* monoclinic In4PAsBiSb [Pm, monoclinic]: optPBE-vdW polycrystalline shear modulus in the Voigt-Reuss-Hill approximation 17.90 GPa, isotropic Young's modulus in the Voigt–Reuss–Hill (VRH) scheme 46.69 GPa, frequency of the highest optical mode at Γ in the computed cell 252.9 cm⁻¹, excess enthalpy over a mechanical mixture of Amm2 In4PAsSb2 and Amm2 In4PAsBi2 1.896 meV atom⁻¹, ν (Hill average) 0.304, vL (polycrystal) 3.377 km s⁻¹
* SrO2 [Immm], (100) surface, 10.5 Å film: r2SCAN specific surface energy 0.9 J m-2
* triclinic La13Zn2 intermetallic [P-1, triclinic], point defect La_i^×, cell size N_atoms = 30: PBEsol N(E) within ~0.4 eV of EF 1.291 states/eV per atom
* NiAu2CuSn2 [Immm]: SevenNet-l3i5 (machine-learned potential) polycrystalline shear modulus in the Voigt-Reuss-Hill approximation 20.09 GPa, isotropic Young's modulus in the Voigt–Reuss–Hill (VRH) scheme 56.27 GPa, ν (Hill average) 0.400, vL (polycrystal) 3.268 km s⁻¹, isotropic aggregate VS 1.333 km s⁻¹, Debye temperature derived from elastic moduli 170.0 K
* GaAl2P2As [Cm], neutral As vacancy, 36-atom cell: r2SCAN average outward displacement of the defect's nearest neighbors -0.188 Å, largest displacement magnitude among host-lattice atoms 0.371 Å
* hexagonal Ba4SrGaAl5 intermetallic [P-6m2, hexagonal], point defect Zn_Ga, 1/4 substitution: HSE03 N(E) within ~0.4 eV of EF 0.583 states/eV per atom
* tetragonal Mn3Si4 (manganese silicide) [I4/mmm, tetragonal]: PBEsol lowest ω_opt(Γ) (< 0 if imaginary) 87.26 cm⁻¹
* hexagonal Hf6GaBi2 intermetallic [P-62m, hexagonal], point defect Hf_Bi^×, 27-atom cell, μi = μi(pure element): r²SCAN+SOC (remark: doubtful: it includes the strain energy of another functional's geometry) formation enthalpy 2.4 eV
* monoclinic Li2Ta3N5 (lithium tantalum nitride) [C2/m, monoclinic], point defect Nb_Ta (site 2 of 3), with 16.7% niobium: MS-B86bl N(E) within ~0.4 eV of EF 0.153 states/eV per atom
* ZrTiSn [P4/nmm], (101) surface, 10.6 Å film: PET-OMAD-S (machine-learned potential) specific surface energy 2.0 J m-2
* rhombohedral Ti2VMo2 intermetallic [R-3m, rhombohedral], (0001) face, thickness t = 4.5 Å: HSE06 calculated VBM–CBM gap 0.0 eV
* trigonal AuAgIn intermetallic [P3m1, trigonal], point defect Zn_In (site 4 of 4), 1/16 substitution: r²SCAN+SOC (remark: doubtful: it includes the strain energy of another functional's geometry) energy of substitution 0.0 eV